Simulation summary

A neutral In-on-P antisite (site 3 of 4) in In6GaP4As3 [P1] (28-atom cell) was studied in HSE06, where its calculated HOMO-LUMO energy gap ΔE_HL equals 0.000 eV.

Within r2SCAN, a neutral vacant Zr site (next to 1 Ga, 12 Mn and 3 Zr) in Zr3Mn8Ga [P3m1] (36-atom supercell, elemental reference states) (remark: doubtful: it includes the strain energy of another functional's geometry) is found to have a defect formation energy of 1.43 eV.

Within LDA, ZrTi2Co3Cu6 [Fmmm] (remark: doubtful: it includes the strain energy of another functional's geometry) is found to have a mixing enthalpy with respect to I4/mmm ZrCoCu2 and I4/mmm TiCoCu2 of 9.000 meV per atom.

Within HSE06, a S atom occupying a Te lattice site in zinc-blende ZnTe (1 of 16 replaced) is found to have a calculated width of the largest electronic gap close to E_F of 2.239 eV and a calculated HOMO-LUMO energy gap ΔE_HL of 2.239 eV. Experiment gives undoped ZnTe (cubic, F-43m) a band gap of 2.25 eV (300 K).

A neutral vacant Mo site (site 2 of 2) in Ta4Mo3 [I4/mmm] (35-atom supercell, Mo-rich conditions) was studied in HSE06 (remark: doubtful: it includes the strain energy of another functional's geometry), where its defect formation energy equals 3.35 eV.

Within HISS, the (10-10) surface of W3Mo3Al2 [R32] (thickness t = 6.0 Å) is found to have an E_vac − E_F of 4.41 eV.

Within SG4, Zn substituting for Pt in SrPtGa3 [I4mm] (1 in 5) (remark: doubtful: it includes the strain energy of another functional's geometry) is found to have a substitution energy E_sub of 1.25 eV.

Within LDA, an isolated sheet of SnTe [Pnma] (number of layers: 1) is found to have an electron affinity (EA) of 3.66 eV. Experiment gives SnTe (cubic, Fm-3m) an electron affinity of 4.5 eV (298 K).